{"formula": "clean (110) surface of molybdenum", "case": "C atom (bonded to H and 2 C, and to 3 Mo of the surface; one of 2 alike) of intact adsorbed Mo(C6H6)2, coverage 0.89 per nm²", "xc": "r²SCAN on r²SCAN+rVV10 geometries", "remark": "partly dissociated, with a bond stretched by over 18%", "net Bader charge of the carbon atom in the ground state [e]": -0.38, "Bader charge on core-ionised C, counting the hole's positive charge [e]": -1.19, "Bader electrons gained by the adsorbate upon core-hole creation (overestimates the charge transfer)": 0.85, "highest minus lowest initial-state C 1s core-level shift (CLS) among like atoms [eV]": 0.12}
{"formula": "OH-terminated amorphous Al2O3 (7.2 OH nm⁻²)", "case": "C atom (in a molecule with no bond to the surface; bonded to 3 H and C; one of 4 alike) of intact adsorbed SiH3(NiPr2), coverage 0.90 per nm²", "xc": "r²SCAN on r²SCAN+rVV10 geometries", "remark": "one small patch, and a learned potential made the glass; the surface is metastable, as it has a lower form", "net Bader charge of the carbon atom in the ground state [e]": -0.02, "Bader charge on core-ionised C, counting the hole's positive charge [e]": -1.10, "Bader electrons gained by the adsorbate upon core-hole creation (overestimates the charge transfer)": 0.07, "highest minus lowest initial-state C 1s core-level shift (CLS) among like atoms [eV]": 0.19}
{"formula": "bare (0001)-oriented β-Si3N4 surface", "case": "C atom (bonded to 2 H, O and C; C-O 1.45 Å, C-C 1.51 Å; one of 2 alike) of intact adsorbed Si(OEt)4, coverage 0.67 per nm²", "xc": "r²SCAN on r²SCAN+rVV10 geometries", "remark": "the surface is metastable, as it has a lower form; partly dissociated, with a bond stretched by over 18%", "net Bader charge of the carbon atom in the ground state [e]": 0.43, "Bader charge on core-ionised C, counting the hole's positive charge [e]": -0.59, "Bader electrons gained by the adsorbate upon core-hole creation (overestimates the charge transfer)": 0.15, "highest minus lowest initial-state C 1s core-level shift (CLS) among like atoms [eV]": 0.13}
{"formula": "an extra C atom in amorphous Ti42C17N41", "case": "in one cell, at the highest saddle of the easiest endless path, with nearby atoms N 1.37, Ti 2.12, Ti 2.16, Ti 2.68 Å away", "xc": "r2SCAN", "remark": "a learned potential made the glass", "net Bader charge of the carbon atom [e]": 0.01, "estimated carbon partial volume v_C [Å^3]": 2.1, "Δr_max over all host atoms (found for C) [Å]": 0.26}
{"formula": "hydroxyl-covered hexagonal La2O3(0001) bearing 10.0 OH groups per square nanometer", "case": "C atom (bonded to 3 F and C; one of 2 alike) of intact adsorbed hexafluoroacetylacetone (enol), coverage 0.83 per nm²", "xc": "r²SCAN on r²SCAN+rVV10 geometries", "remark": "one of several forms of this termination; the surface is metastable, as it has a lower form; a bond of the surface opens", "net Bader charge of the carbon atom in the ground state [e]": 1.78, "highest minus lowest initial-state C 1s core-level shift (CLS) among like atoms [eV]": 0.28}
{"formula": "4H-SiC", "sg": "P63mc", "case": "S on C's site next to a vacancy of C, 4H polytype, charge +2, on the C site with 4 Si at 1.89 Å and the C site with 4 Si at 1.88 to 1.90 Å, atom: C with 4 Si at 1.88 to 1.94 Å, 3.0 Å from the defect", "xc": "r2SCAN", "net Bader charge on C in the ground state [e]": -2.65, "shift in the QTAIM atomic charge of C from its value in the defect-free crystal [e]": 0.08}
{"formula": "(101) surface of α-cristobalite SiO2 bearing 2.4 trimethylsiloxy and 2.4 OH groups per square nanometer", "case": "C atom (in a molecule with no bond to the surface; bonded to 3 H and N; one of 4 alike) of intact adsorbed Zr(NEtMe)4, coverage 0.61 per nm²", "xc": "r²SCAN on r²SCAN+rVV10 geometries", "remark": "one of several forms of this termination", "net Bader charge of the carbon atom in the ground state [e]": 0.44, "Bader charge on core-ionised C, counting the hole's positive charge [e]": -0.74, "Bader electrons gained by the adsorbate upon core-hole creation (overestimates the charge transfer)": 0.05, "highest minus lowest initial-state C 1s core-level shift (CLS) among like atoms [eV]": 0.45}
{"formula": "clean anatase TiO2(101)", "case": "C atom (bonded to O and Mo; one of 6 alike) of intact adsorbed Mo(CO)6, coverage 0.86 per nm²", "xc": "r²SCAN on r²SCAN+rVV10 geometries", "net Bader charge of the carbon atom in the ground state [e]": 0.92, "Bader charge on core-ionised C, counting the hole's positive charge [e]": 0.38, "Bader electrons gained by the adsorbate upon core-hole creation (overestimates the charge transfer)": 0.07, "highest minus lowest initial-state C 1s core-level shift (CLS) among like atoms [eV]": 0.16}
{"formula": "Mo3Si", "sg": "Pm-3n", "case": "bound C–vacancy pair, with the vacancy on the Si site,, C next to 6 Mo", "xc": "r2SCAN", "C Bader charge [e]": -1.23, "Bader atomic volume of carbon [Å^3]": 11.6}
{"formula": "bare Si(111), with adatoms and rest atoms (2×2)", "case": "C atom (bonded to H, C and N; one of 2 alike) of intact adsorbed pyridine, coverage 0.65 per nm²", "xc": "r²SCAN on r²SCAN+rVV10 geometries", "remark": "the real surface's full reconstruction is left out; less sure, as electrons probably drifted into a level that the hole pulls down", "Bader charge on core-ionised C, counting the hole's positive charge [e]": -0.85, "Bader electrons gained by the adsorbate upon core-hole creation (overestimates the charge transfer)": 0.41}
{"formula": "an extra C atom in amorphous Ru72B28", "case": "in one cell, at the most stable site, with nearby atoms Ru 2.01, Ru 2.02, Ru 2.04, Ru 2.08, Ru 2.09, Ru 2.28 Å away", "xc": "r2SCAN", "remark": "a learned potential made the glass", "net Bader charge of the carbon atom [e]": -0.75, "estimated carbon partial volume v_C [Å^3]": 5.3, "Δr_max over all host atoms (found for B) [Å]": 0.66}
{"formula": "an extra C atom in amorphous WN", "case": "in one cell, at the most stable site, with nearby atoms W 2.05, W 2.07, W 2.09, W 2.16, W 2.22 Å away", "xc": "r2SCAN", "remark": "a most stable site has a host atom moved to another place, and a lower one may have been missed; a learned potential made the glass", "net Bader charge of the carbon atom [e]": -1.53, "estimated carbon partial volume v_C [Å^3]": 3.8, "Δr_max over all host atoms (found for N) [Å]": 2.93}
{"formula": "GaAs(110) (clean surface)", "case": "C atom (bonded to 3 H and Si; one of 6 alike) of intact adsorbed SiMe3(NHSiMe3), coverage 0.74 per nm²", "xc": "r²SCAN on r²SCAN+rVV10 geometries", "net Bader charge of the carbon atom in the ground state [e]": -0.72, "Bader charge on core-ionised C, counting the hole's positive charge [e]": -1.42, "Bader electrons gained by the adsorbate upon core-hole creation (overestimates the charge transfer)": 0.13, "highest minus lowest initial-state C 1s core-level shift (CLS) among like atoms [eV]": 0.17}
{"formula": "amorphous InGaZnO4 with 6.9 OH per nm²", "case": "C atom (in C8H19N2OW; bonded to 3 H and C; one of 6 alike) of the adsorbed product of the step O-W(NtBu)2(NMe2)* + H2O → O-W(NtBu)2(OH)* + HNMe2 (earlier: W(NtBu)2(NMe2)2 binds at O-H and loses NMe2 as HNMe2), coverage 0.86 per nm²", "xc": "r²SCAN on r²SCAN+rVV10 geometries", "remark": "one small patch, and a learned potential made the glass; the surface is metastable, as it has a lower form; the product may have lower forms", "net Bader charge of the carbon atom in the ground state [e]": 0.04, "Bader charge on core-ionised C, counting the hole's positive charge [e]": -1.08, "Bader electrons gained by the adsorbate upon core-hole creation (overestimates the charge transfer)": 0.15, "highest minus lowest initial-state C 1s core-level shift (CLS) among like atoms [eV]": 0.33}